Within MACE-MPA-0 (machine-learned potential), In2GeSiO7 (Cm) (+2.4% biaxial strain in the (001) plane) is found to have a volume per atom of 13.2 Å³ per atom.